Computed values

PBEsol predicts that Cu2ZnSiS2Te2 (space group Fmm2, No. 42) has a mean atomic volume of 21.5 Å^3/atom.

PBEsol gives NbTa2Mo (space group F-43m, No. 216) a mean atomic volume of 16.9 Å^3/atom.